Calculated properties

cubic SrMg (Pm-3m), external pressure of 4 GPa
functional: PBE
remark: without LO-TO splitting
highest zone-center phonon frequency: 202 cm⁻¹

trigonal ScCu$_{2}$GaO$_{4}$ (P-3m1)
functional: PBE
remark: doubtful
hole mass (harmonic mean over directions): 1.143 m_e